## AlYLaMg (F-43m), (110) surface plane, 5.3 Å thick layer
DFT-PBEsol results
work function: 3.23 eV

## CdI2-type CaI2 (P-3m1)
MGGAC results
electron effective mass: 0.80 m_e

## Pd2B (Pnnm), (110) surface plane, 6.9 Å thick layer
PET-OMat-S (machine-learned potential) results
surface energy: 1.22 J/m2

## GaPt6Ba2As (R-3m), (11-20) surface plane, 10.0 Å thick layer
BEEF-vdW results
work function: 4.47 eV

## SnCa2S4 (Pbam)
DFT-PBEsol results
volume: 22.2 Å³/atom

## Sn2PbS2Se (Cmc21), (110) surface plane, 17.0 Å thick layer
DFT (LDA) results
remark: doubtful: it includes the strain energy of another functional's geometry
surface energy: 0.15 J/m2

## Ga2CaSr (Amm2), (010) surface plane, 6.2 Å thick layer
DFT-PBEsol results
work function: 2.87 eV

## AlCoFe4 (P4/mmm), neutral aluminum on the iron site (14-fold site), relative to the pure elements, supercell of 24 atoms
optPBE-vdW results
remark: doubtful: it includes the strain energy of another functional's geometry
formation energy: -0.26 eV

## Ta2Hf5C7 (C2/m), neutral carbon vacancy (site 1 of 4), 42-atom supercell
DFT-r2SCAN results
density of states within about 0.4 eV of the Fermi level: 0.218 states/eV per atom

## BiCuCa (P4/nmm)
TM results
density of states within about 0.2 eV of the Fermi level: 0.145 states/eV per atom

## Fe5Cr4 (I4/mmm)
DFT-PBEsol results
magnetic moment: 1.03 μB/atom

## hexagonal NbSi2, (11-20) surface plane, 8.7 Å thick layer
r2SCAN+SOC results
work function: 4.16 eV
experimental value: NbSi2 (P6222): work function 4.34 eV

## TaBiO4 (Cm), (010) surface plane, 3.9 Å thick layer
DFT-HSE06 results
ionization potential: 7.52 eV

## AuSr2 (I4/mcm), neutral nitrogen in an interstitial position, 24-atom supercell
r2SCAN+D4 results
density of states within about 0.4 eV of the Fermi level: 0.625 states/eV per atom

## InGaAlN3 (P63mc), Pb substituting for In, 1 in 8
N12 results
remark: doubtful: it includes the strain energy of another functional's geometry
substitution energy: 2.42 eV

## ilmenite-type MgSiO3, rhenium substituting for silicon, 1 out of 8
DFT-PBEsol results
net spin moment of the cell: 3 μB